{"compound": "the Wulff shape of antipolar orthorhombic (Pbca) ZrO2", "system": "long axis a, with water at a chemical potential of -1.5 eV from a free molecule's energy at 0 K, built from the faces (001), (010), (011), (100), (201), (210), (211)", "method": "r2SCAN+rVV10", "remark": "not checked against measurements", "percentage of surface area on (210) facets [%]": 9}